DFT results

| crystal | method | remark | reaction energy relative to isolated adsorbed species, without coadsorbate interactions [eV] |
|---|---|---|---|
| elementary step SiH3OCH(CH3)2* → CH3CH(CH3)O* + SiH3* over the Si termination of C49-TiSi2(021) indexed with a < c < b | r2SCAN+rVV10//rev-vdW-DF2 | not checked against measurements | -1.53 |